First-principles data

gaseous IrMeF, name: fluoro(methyl)iridium by ωB97M-V//ωB97X-D3(BJ) (remark: a ground state's spin is unsure) -> electronic energy of the quartet relative to the doublet 0.10 eV
gaseous Ta(NEtMe)2, name: bis(ethylmethylamido)tantalum by ωB97M-V//ωB97X-D3(BJ) -> electronic energy of the quartet relative to the doublet 0.37 eV